{"compound": "Ge₄SnSiN₈", "space_group": "I4̄", "method": "GGA-PBEsol", "electron effective mass m* [m_e]": 0.20}
{"compound": "WTi", "space_group": "Cmmm", "method": "PET-OMat-S (machine-learned potential)", "formation energy per atom [eV atom⁻¹]": 0.0}
{"compound": "RuMo₂TiN₂", "space_group": "Imm2", "system": "(100) slab, 6.3 Å film", "method": "GGA-PBE", "electron work function [eV]": 4.1}
{"compound": "VNbCN", "space_group": "P3m1", "method": "GGA-PBEsol", "bulk modulus K [GPa]": 312}
{"compound": "In₃AlAsSb₃", "space_group": "Amm2", "method": "GGA-PBEsol", "average bond length from In to its 4 closest atoms [angstrom]": 2.768}
{"compound": "TiZrSrBaO₆", "space_group": "F4̄3m", "method": "r²SCAN", "electron effective mass m* [m_e]": 0.65}
{"compound": "ZrHfN₂I₂", "space_group": "R3m", "method": "PBE+D3(BJ)", "electron effective mass m* [m_e]": 0.93}
{"compound": "ordered Sc₀.₇₅Al₀.₂₅N", "space_group": "I4/mmm", "system": "(100) slab, 4.4 Å film", "method": "GGA-PBEsol", "surface energy σ [J m-2]": 1.2}
{"compound": "Be3Cu", "space_group": "C2/m", "method": "PET-OMAD-S (machine-learned potential)", "remark": "without LO-TO splitting", "highest-frequency Γ mode without LO–TO splitting [cm-1]": 603}
{"compound": "AlN", "space_group": "F4̄3m", "system": "neutral Al-on-N antisite (AlN), 32-atom cell", "method": "GGA-PBE", "net spin magnetic moment per cell [μ_B]": 2.03, "maximum atom-resolved spin moment [μ_B]": 0.265}
{"compound": "Sn₃SSe₅", "space_group": "R3", "system": "2D form, 1 layer", "method": "PBE+D3(BJ)", "remark": "doubtful", "ionization potential (IP) [eV]": 6.0}
{"compound": "SiO₂", "space_group": "P6₃22", "system": "neutral Si-site vacancy (VSi), 36-atom cell", "method": "GGA-PBE", "net spin magnetic moment per cell [μ_B]": 3.997, "maximum atom-resolved spin moment [μ_B]": 0.767}
{"compound": "Al₄CuRu", "space_group": "I422", "method": "PET-MAD-S 1.6 (machine-learned potential)", "remark": "doubtful: the cell is unstable against strain in DFT", "arithmetic mean of the Voigt and Reuss shear moduli [GPa]": 76.12, "VRH-averaged elastic modulus E [GPa]": 184.2, "single-crystal elastic constant C11 [GPa]": 174.5, "single-crystal elastic constant C12 [GPa]": 87.68, "single-crystal elastic constant C13 [GPa]": 43.93, "single-crystal elastic constant C33 [GPa]": 253.1}
{"compound": "NbS₂Cl₂", "space_group": "C2/m", "system": "2D form, 1 layer", "method": "HSE06@PBE", "E_vac − E_CBM [eV]": 3.4}
{"compound": "NbTiO₄", "system": "film with its surfaces parallel to the (100) planes, about 13 Å thick ({110} on the underlying tetragonal axes), with S for the outermost O", "method": "GGA-PBEsol", "magnetic moment [Bohr magnetons per atom]": 0.0}
{"compound": "ordered Hf₀.₅Ti₀.₅N", "space_group": "P4/mmm", "system": "As dopant on a N site (AsN) (next to 4 Hf and 2 Ti), 25% As", "method": "r²SCAN", "near-Fermi-level density of states (DOS, window half-width ≈ 0.4 eV) [states/eV per atom]": 0.527}
{"compound": "RbScO2", "space_group": "P63/mmc", "system": "(11-20) surface, 6.6 Å film", "method": "r²SCAN", "ionization potential (IP) [eV]": 3.5}
{"compound": "Bi2S3", "system": "sheet", "method": "PBE0@PBE", "theoretical band-gap energy [eV]": 2.3}
{"compound": "bcc Hg", "system": "(001) slab, 9.4 Å film", "method": "GGA-PBE", "surface energy σ [J m-2]": 0.1}
{"compound": "ZrHf₂Lu", "space_group": "P6̄m2", "system": "(112̄0) slab, 9.7 Å film", "method": "GGA-PBEsol", "surface energy σ [J m-2]": 1.7}
{"compound": "CsCl-type RuHf", "system": "(110) slab, 11.3 Å film", "method": "PW91+SOC", "near-Fermi-level density of states (DOS, window half-width ≈ 0.2 eV) [states/eV per atom]": 0.593}
{"compound": "Cs2NaGaCl6", "space_group": "R-3m", "method": "GGA-PBE", "electron effective mass m* [m_e]": 0.82}
{"compound": "Na₂KAsO₄", "space_group": "I4̄2m", "system": "Si dopant on an As site (SiAs), 1 in 4", "method": "r²SCAN", "substitutional energy [eV]": -1.8}
{"compound": "Pt2Mo-type VNi2", "space_group": "Immm", "system": "(100) surface, 6.2 Å film", "method": "rev-vdW-DF2", "electron work function [eV]": 4.7}
{"compound": "ordered Ga₀.₅Al₀.₅Sb", "space_group": "P4̄m2", "system": "neutral Al-site vacancy (VAl), 32-atom cell", "method": "GGA-PBEsol", "average nearest-neighbor outward relaxation at the defect site [angstrom]": -0.349, "maximum host-atom displacement Δr_max [angstrom]": 0.360}
{"compound": "ordered Sn₀.₂₅Ge₀.₆₂₅Si₀.₁₂₅", "space_group": "P3m1", "system": "P dopant on a Ge site (PGe) (site 1 of 5), 20% P", "method": "SCAN", "near-Fermi-level density of states (DOS, window half-width ≈ 0.4 eV) [states/eV per atom]": 0.343}
{"compound": "GaIn₃Sb₂N₂", "space_group": "Pm", "method": "BLYP", "near-Fermi-level density of states (DOS, window half-width ≈ 0.4 eV) [states/eV per atom]": 0.169}
{"compound": "Bi₂SeS₂", "space_group": "Pnma", "method": "HSE", "theoretical band-gap energy [eV]": 1.6}
{"compound": "In₃NPSb", "space_group": "P3m1", "method": "GGA-PBEsol", "lattice parameter a [angstrom]": 4.034, "lattice parameter c [angstrom]": 10.41, "crystal density [g/cm3]": 5.787, "mean nearest-neighbour distance [angstrom]": 2.398, "shortest interatomic contact [angstrom]": 2.129}
{"compound": "Zr₂Hf₂S₄TeSe₃", "space_group": "P1", "method": "GGA-PBE", "theoretical band-gap energy [eV]": 1.3}
{"compound": "Zn₂Na₂S₃", "space_group": "P2₁/c", "system": "Pb dopant on a Na site (PbNa), 1 in 8", "method": "GGA-PBEsol", "net spin magnetic moment per cell [μ_B]": 1.001, "maximum atom-resolved spin moment [μ_B]": 0.262}
{"compound": "Be3ZnS2Te2", "space_group": "R3m", "system": "(11-20) surface, 7.7 Å film", "method": "r²SCAN", "surface energy σ [J m-2]": 0.4}